Task: estimate the DFT (r2SCAN) result for InRh₂La₂ in No. 127.
Answer: magnetic moment 0.00 Bohr magnetons per atom

Q: What does DFT (r2SCAN) give for AlV2O4 in R-3m (remark: the magnetic order is undecided)?
A: The magnetic moment is 0.00 Bohr magnetons per atom.

Task: estimate the HSE06+D3 result for N₂H₈ThW₆S₂₀Br₈Cl₆ in No. 2.
Answer: magnetic moment 0.00 Bohr magnetons per atom

Q: What does hybrid DFT (HSE06) give for AcRbTe₂ in No. 166?
A: The magnetic moment is 0.00 Bohr magnetons per atom.

Task: estimate the DFT (r2SCAN) result for AuB6N4 in P-3.
Answer: magnetic moment 0.00 Bohr magnetons per atom

Q: What does HSEsol give for Bi₂Al₃₁Sb₁₅As₁₆ in No. 5?
A: The magnetic moment is 0.00 Bohr magnetons per atom.

Task: estimate the DFT (r2SCAN) result for Fe3Te4 in C2/c.
Answer: magnetic moment 0.00 Bohr magnetons per atom

Task: estimate the DFT (r2SCAN) result for Ni₁₅MgLa₄₇O in No. 8 (remark: the magnetic order is undecided).
Answer: magnetic moment 0.04 Bohr magnetons per atom

Q: What does r²SCAN+rVV10 give for InScAuAgO₄ in No. 160?
A: The magnetic moment is 0.00 Bohr magnetons per atom.

Task: estimate the r²SCAN+U result for GeW₁₉O₆₀ in No. 1 (remark: the magnetic order is undecided).
Answer: magnetic moment 0.03 Bohr magnetons per atom

Q: What does DFT (r2SCAN) give for InSc₃Cu₄Ba₆O₁₀S₄ in No. 38?
A: The magnetic moment is 0.00 Bohr magnetons per atom.

Task: estimate the DFT (r2SCAN) result for Pd₂MgLi₂ in No. 164.
Answer: magnetic moment 0.00 Bohr magnetons per atom

Q: What does r²SCAN+rVV10 give for Mo₇MnBa₇NaO₃₂ in No. 81?
A: The magnetic moment is 0.00 Bohr magnetons per atom.

Task: estimate the DFT (r2SCAN) result for YErHoDyO₆ in No. 73 (remark: 4f moments left out).
Answer: magnetic moment 0.00 Bohr magnetons per atom

Q: What does DFT (r2SCAN) give for NbGaBa₂O₆ in No. 194?
A: The magnetic moment is 0.00 Bohr magnetons per atom.

Task: estimate the DFT (r2SCAN) result for Bi₄Re₁₆Ta₁₄Hf₄Li in No. 38.
Answer: magnetic moment 0.00 Bohr magnetons per atom

Q: What does r²SCAN+rVV10 give for Sb2Te3 in P-3c1?
A: The magnetic moment is 0.00 Bohr magnetons per atom.

Task: estimate the DFT (r2SCAN) result for Ir₃Nb in No. 221.
Answer: magnetic moment 0.00 Bohr magnetons per atom

Task: estimate the DFT (r2SCAN) result for NaBa2IrO6 in Fm-3m.
Answer: magnetic moment 0.00 Bohr magnetons per atom

Q: What does DFT (r2SCAN) give for Co₄FeGe in No. 67?
A: The magnetic moment is 1.59 Bohr magnetons per atom.

Task: estimate the DFT (r2SCAN) result for spinel Ti₃MgLi₂O₈.
Answer: magnetic moment 0.00 Bohr magnetons per atom

Q: What does r²SCAN+rVV10 give for Mg₃Ca₃Te₂O₁₂ in No. 230?
A: The magnetic moment is 0.00 Bohr magnetons per atom.

Task: estimate the DFT (r2SCAN) result for SnBaO₃ in No. 148.
Answer: magnetic moment 0.00 Bohr magnetons per atom

Task: estimate the DFT (r2SCAN) result for WNd₂O₆ in No. 142 (remark: 4f moments left out).
Answer: magnetic moment 0.00 Bohr magnetons per atom